Computed values

With HSE06-D3(BJ)//r2SCAN+rVV10 with a CCSD(T) cluster correction, we obtain for the etch step (*O)2SiF2 + H2O(g) + H2O(g) → (*O)SiF2(OH) + *OH + H2O(g) (H2O breaking the Si-O back bond, with a second H2O as the proton's relay; once the site has reacted with 1 HF) on OH-terminated SiO2(101) (α-cristobalite, single silanols, 4.9 OH nm⁻²) (1.63 nm² cell) (remark: not checked against measurements) a co-adsorption energy of both molecules before reaction (negative if bound) of -1.33 eV, a reaction energy (from the separated reactants to the separated products) of -0.12 eV, a reaction energy (from the separated reactants to the adsorbed products, before desorption) of -0.67 eV and a desorption energy of the gaseous product of 0.54 eV.
With ωB97M-V//r2SCAN+rVV10, we obtain for the etch step (*Si)2SiF2 + HF(g) + NH3(g) → (*Si)SiF3 + *SiH + NH3(g) (HF breaking the Si-Si back bond, with NH3 as the proton's relay; once the site has reacted with 1 HF) on Si(100)-(2×1) slab fully H-capped at the dimers, one H per dimer atom (1.18 nm² cell) (remark: not checked against measurements) a co-adsorption energy of both molecules before reaction (negative if bound) of -0.96 eV, a reaction energy (from the separated reactants to the separated products) of -1.32 eV, a reaction energy (from the separated reactants to the adsorbed products, before desorption) of -1.58 eV and a desorption energy of the gaseous product of 0.25 eV.